{"compound": "(110)-oriented silicon in which every top surface atom carries one H atom", "system": "etch step (*Si)(*SiH)2SiF + H2O(g) → (*SiH)2SiF(OH) + *SiH (H2O breaking the Si-Si back bond), in-plane cell area of 1.25 nm²", "method": "r2SCAN+rVV10", "remark": "its k-points omit Γ, so the gap may be too wide", "highest occupied level of the slab (before the step, relative to vacuum) [eV]": -5.45, "lowest unoccupied level of the slab (before the step, relative to vacuum) [eV]": -3.37}
{"compound": "α-cristobalite SiO2(101) with 4.9 single silanols per nm²", "system": "1.63 nm² cell", "method": "r2SCAN+rVV10", "highest occupied level of the slab (relative to vacuum) [eV]": -8.30, "lowest unoccupied level of the slab (relative to vacuum) [eV]": -1.58}
{"compound": "initially bare HfO2(-111) (monoclinic phase), 6.9 O/nm² exchanged, 2 Br in for every O out", "system": "cell area 1.31 nm²", "method": "r2SCAN+rVV10", "remark": "a rebuilt layer, which a real surface needn't reach", "highest occupied level of the slab (relative to vacuum) [eV]": -7.53, "lowest unoccupied level of the slab (relative to vacuum) [eV]": -4.55}
{"compound": "(0001)-oriented β-Si3N4 covered by NH2 and NH species at respective areal densities of 6.0 and 6.0 per nm²", "system": "etch step (*N)2(*NH)Si(OH) + HF(g) + H2O(g) → (*N)2SiF(OH)···*NH2 + H2O(g) (HF adding across the Si-N back bond (to *NH), with H2O as the proton's relay), in-plane cell area of 1.50 nm²", "method": "r2SCAN+rVV10", "highest occupied level of the slab (before the step, relative to vacuum) [eV]": -4.49, "lowest unoccupied level of the slab (before the step, relative to vacuum) [eV]": -0.58, "highest occupied level of the slab (after the step, with any gaseous product gone, relative to vacuum) [eV]": -4.63, "lowest unoccupied level of the slab (after the step, with any gaseous product gone, relative to vacuum) [eV]": -0.76}
{"compound": "Ge(110), with one H on each top Ge atom", "system": "etch step (*Ge)(*GeH)2GeF + HF(g) + NH3(g) → (*Ge)(*GeH)GeF2 + *GeH2 + NH3(g) (HF breaking the Ge-Ge chain bond, with NH3 as the proton's relay), 1.36 nm² cell", "method": "r2SCAN+rVV10", "remark": "its k-points omit Γ, so the gap may be too wide", "highest occupied level of the slab (before the step, relative to vacuum) [eV]": -5.18, "lowest unoccupied level of the slab (before the step, relative to vacuum) [eV]": -3.05, "highest occupied level of the slab (after the step, with any gaseous product gone, relative to vacuum) [eV]": -5.27}